Computed values

According to HSE06-D3(BJ)//r²SCAN+rVV10, the reaction HfCl4 → HfCl3* + Cl* at a full inhibitor layer of imidazole (bound by imidazole + OH* → C3H3N2* + H2O; 3.3 per nm²) on amorphous HfO2 with 6.7 OH per nm² (1.19 nm² cell) (remark: not checked against measurements; from a constrained structure, not a true saddle; one patch of a glass that a learned potential made) has an energy of the transition state with respect to the separated reactants of -1.61 eV, an activation energy from the adsorbed state of 0.77 eV and a change in transition-state energy due to the inhibitor (inhibited − uninhibited, most favorable site on each) of 0.76 eV.
According to optB88-vdW//r²SCAN+rVV10, the reaction Ru(EtCp)2 → C14H17Ru* + H* (by C-H scission; Ru(EtCp)2 = bis(ethylcyclopentadienyl)ruthenium) at a full inhibitor layer of acetone (bound by acetone → C3H5O* + ½ H2; 4.4 per nm²) on bare Ru(0001) (1.57 nm² cell) (remark: not checked against measurements; a spectator ligand has slipped on or left its metal; an unconfirmed saddle; the inhibitors move aside, over an unknown barrier) has an energy of the transition state with respect to the separated reactants of 2.16 eV, an activation energy from the adsorbed state of 3.10 eV and a change in transition-state energy due to the inhibitor (inhibited − uninhibited, most favorable site on each) of 3.84 eV.
At the r²SCAN+rVV10 level, the reaction LaCp3 → C15H14La* + H* (by C-H scission; LaCp3 = tris(cyclopentadienyl)lanthanum) at a full inhibitor layer of aniline (bound by aniline → C6H6N* + ½ H2; 2.7 per nm²) on W (110), bare (1.48 nm² cell) (remark: not checked against measurements; an unconfirmed saddle; the inhibitors move aside, over an unknown barrier) shows an energy of the transition state with respect to the separated reactants of 0.08 eV, an activation energy from the adsorbed state of 1.32 eV and a change in transition-state energy due to the inhibitor (inhibited − uninhibited, most favorable site on each) of 3.57 eV.
At the rev-vdW-DF2//r²SCAN+rVV10 level, the reaction HfCp(NMe2)3 → Hf(C5H5)(NMe2)2* + NMe2* (HfCp(NMe2)3 = (cyclopentadienyl)tris(dimethylamido)hafnium) at a full inhibitor layer of thiophene (bound by thiophene → C4H3S* + ½ H2; 4.7 per nm²), less one molecule per cell, on bare Cu(111) (1.48 nm² cell) (remark: not checked against measurements; a surface atom is drawn up, over an unknown barrier; an unconfirmed saddle; the inhibitors move aside, over an unknown barrier) shows an energy of the transition state with respect to the separated reactants of 1.44 eV, an activation energy from the adsorbed state of 2.06 eV and a change in transition-state energy due to the inhibitor (inhibited − uninhibited, most favorable site on each) of 1.64 eV.
At the ωB97M-V//r²SCAN+rVV10 level, the reaction Ru(tmm)(CO)3 → Ru(tmm)(CO)2* + CO (Ru(tmm)(CO)3 = tricarbonyl(trimethylenemethane)ruthenium) at a full inhibitor layer of (dimethylamino)trimethylsilane (bound by SiMe3(NMe2) + H* → SiC3H9* + C2H7N; 2.5 per nm²) on (101) face of α-cristobalite (SiO2) bearing 4.9 single silanol groups per square nanometer (1.63 nm² cell) (remark: not checked against measurements) shows an energy of the transition state with respect to the separated reactants of 1.87 eV, an activation energy from the adsorbed state of 2.39 eV, a change in transition-state energy due to the inhibitor (inhibited − uninhibited, most favorable site on each) of 0.85 eV, an energy change of reaction from isolated reactants to adsorbed products of 1.32 eV and a ΔE, separated reactants → separated products of 1.38 eV.
According to ωB97M-V//r²SCAN+rVV10, the reaction CCTBA → Co2(CO)5(C6H10)* + CO (CCTBA = dicobalt hexacarbonyl tert-butylacetylene) on a-Si3N4 slab terminated by NH2 (4.3 nm⁻²) and NH (4.3 nm⁻²) (1.16 nm² cell) (remark: r2SCAN+rVV10 missed its lab check on barriers; its edge-sharing tetrahedra may be unusually reactive; its electronic state is in doubt; one patch of a glass that a learned potential made; the reference surface relaxed to a lower form; the slab has a lower form) has an energy of the transition state with respect to the separated reactants of 0.23 eV.
At the rev-vdW-DF2//r²SCAN+rVV10 level, the reaction Ru(tmm)(CO)3 → Ru(tmm)(CO)2* + CO (Ru(tmm)(CO)3 = tricarbonyl(trimethylenemethane)ruthenium) at a full inhibitor layer of (dimethylamino)trimethylsilane (bound by SiMe3(NMe2) + H* → SiC3H9* + C2H7N; 2.8 per nm²), less one molecule per cell, on hydroxylated wurtzite ZnO(0001) (5.6 bridging OH/nm²) (1.44 nm² cell) (remark: not checked against measurements; from a constrained structure, not a true saddle; the polar slab has an unscreened field) shows an energy of the transition state with respect to the separated reactants of 1.15 eV, an activation energy from the adsorbed state of 1.81 eV and a change in transition-state energy due to the inhibitor (inhibited − uninhibited, most favorable site on each) of 0.35 eV.
At the r²SCAN+rVV10 level, the reaction [C5H4N]* + Mo(cht)(CO)3 → [C5H4N]Mo(cht)(CO)2* + CO (Mo(cht)(CO)3 = tricarbonyl(cycloheptatriene)molybdenum) at a full inhibitor layer of pyridine (bound by pyridine → C5H4N* + ½ H2; 4.5 per nm²) on bare TiN(100) surface (1.78 nm² cell) (remark: not checked against measurements; from a constrained structure, not a true saddle) shows an energy of the transition state with respect to the separated reactants of 5.05 eV.
At the HSE06-D3(BJ)//r²SCAN+rVV10 level, the reaction Ru(tmm)(CO)3 → C7H5O3Ru* + H* (by C-H scission, and then H2O leaves to the gas; Ru(tmm)(CO)3 = tricarbonyl(trimethylenemethane)ruthenium) at a full inhibitor layer of (dimethylamino)trimethylsilane (bound by SiMe3(NMe2) + H* → SiC3H9* + C2H7N; 2.8 per nm²) on wz-CoO(0001) with 5.7 bridging OH nm⁻², as a model of the native oxide on cobalt (1.40 nm² cell) (remark: not checked against measurements; an unconfirmed saddle) shows an energy of the transition state with respect to the separated reactants of 2.64 eV, an activation energy from the adsorbed state of 3.06 eV and a change in transition-state energy due to the inhibitor (inhibited − uninhibited, most favorable site on each) of 2.38 eV.
At the rev-vdW-DF2//r²SCAN+rVV10 level, the reaction O-H* + Ru(tmm)(CO)3 → O-Ru(CO)3(tmm·H)* (Ru(tmm)(CO)3 = tricarbonyl(trimethylenemethane)ruthenium) at a full inhibitor layer of (dimethylamino)trimethylsilane (bound by SiMe3(NMe2) + H* → SiC3H9* + C2H7N; 3.4 per nm²), less one molecule per cell, on Si(100)-(2×1) with one Si–OH and one Si–H per dimer and all Si–OH sites along the same edge of the row (1.18 nm² cell) (remark: not checked against measurements) shows an energy of the transition state with respect to the separated reactants of 0.95 eV, an activation energy from the adsorbed state of 1.65 eV, a change in transition-state energy due to the inhibitor (inhibited − uninhibited, most favorable site on each) of 0.49 eV and an energy change of reaction from isolated reactants to adsorbed products of 0.27 eV.
According to optB88-vdW//r²SCAN+rVV10, the reaction O-H* + MoO2Cl2 → O-MoO2Cl* + HCl on GaN(0001) slab in which three of every four top gallium atoms carry OH and the fourth carries H2O (1.05 nm² cell) (remark: r2SCAN+rVV10 missed its lab check on barriers; a lower path may exist; other bonds change too; the polar slab has an unscreened field; the slab has a lower form) has an energy of the transition state with respect to the separated reactants of -0.24 eV.
At the rev-vdW-DF2//r²SCAN+rVV10 level, the reaction Hf(NMe2)4 → HfC6H18N3* + C2H6N* (Hf(NMe2)4 = tetrakis(dimethylamido)hafnium) at a full inhibitor layer of aniline (bound by aniline → C6H6N* + ½ H2; 3.9 per nm²), less one molecule per cell, on Mo(110)-(2×1)-O (0.5 ML, threefold hollow sites) (1.82 nm² cell) (remark: not checked against measurements; from a constrained structure, not a true saddle; the inhibitors move aside, over an unknown barrier; the top may be a constrained point on the way into the layer) shows an energy of the transition state with respect to the separated reactants of 1.27 eV.
According to r²SCAN+rVV10, the reaction O-H* + MoO2(acac)2 → O-MoO2(acac)* + Hacac (MoO2(acac)2 = bis(acetylacetonato)dioxomolybdenum) at a full inhibitor layer of acetic acid (bound by AcOH + OH* → C2H3O2* + H2O; 5.4 per nm²) on amorphous Al2O3 with 7.2 OH per nm² (1.11 nm² cell) (remark: not checked against measurements; one patch of a glass that a learned potential made; the inhibitors move aside, over an unknown barrier; the reference layer relaxed to a lower form; the slab has a lower form) has an energy of the transition state with respect to the separated reactants of 1.73 eV, an energy change of reaction from isolated reactants to adsorbed products of 0.92 eV and a ΔE, separated reactants → separated products of 0.47 eV.
At the optB88-vdW//r²SCAN+rVV10 level, the reaction [C4H9S]* + MoCl5 → Cl* + [C4H9S]MoCl4 at a full inhibitor layer of butanethiol (bound by BuSH → C4H9S* + H*; 4.4 per nm²) on bare NiSi(010), in the setting Pnma, whose b is the shortest axis (1.13 nm² cell) (remark: not checked against measurements; from a constrained structure, not a true saddle; the products lie above the transition state; the slab has a lower form) shows an energy of the transition state with respect to the separated reactants of -0.21 eV.